According to DD-PBE0 on HSE06 geometries, the Zr_Hf–O_i pair in ferroelectric orthorhombic hafnium oxide (charge -1, spin 1/2, about C1 symmetry, nucleus: Hf with 8 O at 2.06 to 2.48 Å, 2.1 Å from the atom with the most spin) (remark: this charge is never the stable one; the electron may be partly the host's own; the isotropic part lacks core polarization) has an isotropic component of the ¹⁷⁷Hf hyperfine tensor of -24.2 MHz and a ¹⁷⁷Hf anisotropic hyperfine parameter b (A∥ = a + 2b) of 0.91 MHz.